DFT results

Q: What does LDA give for NaCaP (P-62m)?
A: The average volume per atom is 21.3 Å³ per atom.

Task: estimate the r²SCAN result for CuPt-ordered InAlP₂ (at 3 GPa).
Answer: average volume per atom 22.2 Å³ per atom